Calculated properties

Compound & Space group & System & Method & Remark & Energy difference ΔE with respect to the Fm-3m ordered configuration [meV per atom] \\
\hline
iron nickel platinum nitride (Fe6NiPtN2) & P4/mmm & P4/mmm atomic arrangement with 33% mixed pairs & BEEF-vdW & doubtful: it includes the strain energy of another functional's geometry & -2.123 \\
intermetallic CeLi2In & P4/mmm & P4/mmm atomic arrangement with 67% mixed pairs & AM05+SOC & doubtful: it includes the strain energy of another functional's geometry & 214.6 \\
AgSbH6 & P4/mmm & P4/mmm atomic arrangement with 33% mixed pairs & PET-OMat-S (machine-learned potential) & - & 91.54 \\
ordered Hf3Zr0.5Ti0.5N & P4/mmm & P4/mmm atomic arrangement with 33% mixed pairs & HSE03 & doubtful: it includes the strain energy of another functional's geometry & -9.151 \\
intermetallic Sr2AgBi & P4/mmm & P4/mmm atomic arrangement with 33% mixed pairs & WC & doubtful: it includes the strain energy of another functional's geometry & 107.7 \\
intermetallic MgNi2Ga & P4_2/mmc & - & r2SCAN+rVV10 & doubtful & 19.83 \\
intermetallic RhPdIn2 & Pm-3m & - & vdW-DF-C09 & doubtful: it includes the strain energy of another functional's geometry & -9.704 \\
MgZrF6 (magnesium hexafluorozirconate) & P4/mmm & P4/mmm atomic arrangement with 33% mixed pairs & PBEsol & - & 273.6 \\